{"compound": "Cu2ICl", "space_group": "I-42d", "system": "ion: Cu, by: vacancy", "method": "the learned potential PET-MAD (on structures that it relaxed and DFT didn't)", "vacancy-mediated Cu migration barrier (MLIP) [eV]": 0.09, "Em(V_Cu) for 3D percolation (MLIP) [eV]": 0.09}